Computed values

a single gas-phase pair of neutral Ag and Hf atoms (lowest-lying state found, measured from the free-atom dissociation limit) was studied in scalar-relativistic Hartree-Fock (remark: not checked against measurements; lacks spin-orbit coupling, which matters here), where its interaction energy (1.1 Å apart) equals 151.4 eV, its interaction energy (1.2 Å apart) equals 97.12 eV, its interaction energy (1.3 Å apart) equals 63.12 eV, its interaction energy (1.4 Å apart) equals 41.56 eV, its interaction energy (1.5 Å apart) equals 27.67 eV and its interaction energy (1.6 Å apart) equals 18.64 eV.
Within scalar-relativistic LDA, a single gas-phase pair of neutral H and Rh atoms (lowest-lying state found, measured from the free-atom dissociation limit) (remark: not checked against measurements) is found to have an interaction energy (0.6 Å apart) of 56.07 eV, an interaction energy (0.7 Å apart) of 30.10 eV, an interaction energy (0.8 Å apart) of 15.74 eV, an interaction energy (0.9 Å apart) of 7.452 eV, an interaction energy (1 Å apart) of 2.528 eV and an interaction energy (1.1 Å apart) of -0.417 eV.
Within scalar-relativistic r2SCAN, a single gas-phase pair of neutral Ni and Se atoms (lowest-lying state found, measured from the free-atom dissociation limit) (remark: not checked against measurements) is found to have an interaction energy (2 Å apart) of -3.489 eV.
Within scalar-relativistic Hartree-Fock, a single gas-phase pair of neutral Cd and Hg atoms (lowest-lying state found, measured from the free-atom dissociation limit) (remark: not checked against measurements) is found to have an interaction energy (0.9 Å apart) of 508.1 eV, an interaction energy (1 Å apart) of 327.4 eV, an interaction energy (1.1 Å apart) of 213.9 eV, an interaction energy (1.2 Å apart) of 142.5 eV, an interaction energy (1.3 Å apart) of 95.86 eV and an interaction energy (1.4 Å apart) of 63.95 eV.
a single gas-phase pair of neutral Sr and Hg atoms (lowest-lying state found, measured from the free-atom dissociation limit) was studied in scalar-relativistic CCSD(T) (remark: not checked against measurements), where its interaction energy (0.45 Å apart) equals 5003.8 eV, its interaction energy (0.5 Å apart) equals 3557.4 eV, its interaction energy (0.6 Å apart) equals 1931.5 eV, its interaction energy (0.7 Å apart) equals 1133.3 eV, its interaction energy (0.8 Å apart) equals 687.5 eV and its interaction energy (0.9 Å apart) equals 422.9 eV.
an isolated pair of neutral Mn and Tc atoms (lowest electronic state found, relative to the separate atoms) was studied in scalar-relativistic CCSD(T) (remark: not checked against measurements), where its interaction energy (0.3 Å apart) equals 7126.3 eV, its interaction energy (0.35 Å apart) equals 4760.0 eV, its interaction energy (0.4 Å apart) equals 3319.7 eV, its interaction energy (0.45 Å apart) equals 2377.3 eV, its interaction energy (0.5 Å apart) equals 1740.8 eV and its interaction energy (0.6 Å apart) equals 978.2 eV.
Within scalar-relativistic MP2, a single gas-phase pair of neutral Na and Al atoms (lowest-lying state found, measured from the free-atom dissociation limit) (remark: not checked against measurements) is found to have an interaction energy (1.4 Å apart) of 9.237 eV, an interaction energy (1.5 Å apart) of 7.018 eV, an interaction energy (1.6 Å apart) of 5.371 eV, an interaction energy (1.8 Å apart) of 3.115 eV, an interaction energy (2 Å apart) of 1.655 eV and an interaction energy (2.2 Å apart) of 0.619 eV.
Within scalar-relativistic PBE0, a single gas-phase pair of neutral Al and I atoms (lowest-lying state found, measured from the free-atom dissociation limit) (remark: not checked against measurements) is found to have an interaction energy (0.25 Å apart) of 7371.9 eV, an interaction energy (0.3 Å apart) of 4915.8 eV, an interaction energy (0.35 Å apart) of 3412.6 eV, an interaction energy (0.4 Å apart) of 2409.3 eV, an interaction energy (0.45 Å apart) of 1745.0 eV and an interaction energy (0.5 Å apart) of 1298.3 eV.
Within scalar-relativistic r2SCAN, a single gas-phase pair of neutral Fe and Kr atoms (lowest-lying state found, measured from the free-atom dissociation limit) (remark: not checked against measurements) is found to have an interaction energy (0.6 Å apart) of 858.9 eV, an interaction energy (0.7 Å apart) of 505.4 eV, an interaction energy (0.8 Å apart) of 300.9 eV, an interaction energy (0.9 Å apart) of 180.2 eV, an interaction energy (1 Å apart) of 113.0 eV and an interaction energy (1.1 Å apart) of 71.96 eV.
an isolated pair of neutral Mg and Ru atoms (lowest electronic state found, relative to the separate atoms) was studied in scalar-relativistic CCSD(T) (remark: not checked against measurements), where its interaction energy (0.25 Å apart) equals 5979.8 eV, its interaction energy (0.3 Å apart) equals 3901.4 eV, its interaction energy (0.35 Å apart) equals 2691.7 eV, its interaction energy (0.4 Å apart) equals 1936.8 eV, its interaction energy (0.45 Å apart) equals 1409.5 eV and its interaction energy (0.5 Å apart) equals 1026.3 eV.
Within scalar-relativistic CCSD(T), a single gas-phase pair of neutral Mn and Hf atoms (lowest-lying state found, measured from the free-atom dissociation limit) (remark: not checked against measurements) is found to have an interaction energy (0.35 Å apart) of 6590.4 eV, an interaction energy (0.4 Å apart) of 4461.1 eV, an interaction energy (0.8 Å apart) of 362.0 eV and an interaction energy (0.9 Å apart) of 205.5 eV.
a single gas-phase pair of neutral F and Ni atoms (lowest-lying state found, measured from the free-atom dissociation limit) was studied in scalar-relativistic MP2 (remark: not checked against measurements), where its interaction energy (0.4 Å apart) equals 967.8 eV, its interaction energy (0.45 Å apart) equals 671.0 eV, its interaction energy (0.5 Å apart) equals 475.1 eV, its interaction energy (0.6 Å apart) equals 253.7 eV, its interaction energy (0.7 Å apart) equals 144.7 eV and its interaction energy (0.8 Å apart) equals 85.69 eV.